DFT-PBEsol run on SiO2(101) (α-cristobalite, 4.9 single silanols/nm²), band of the antisymmetric Mo-Cl stretch of Cl bonded to Mo (one mode per cell) at the reacting site before the step O-MoCl4* + SiH4 → O-MoHCl3* + SiH3Cl (earlier: MoCl5 binds at O-H and loses Cl as HCl), 1.6 nm² cell finished: average length of the stretching bonds = 2.236 Å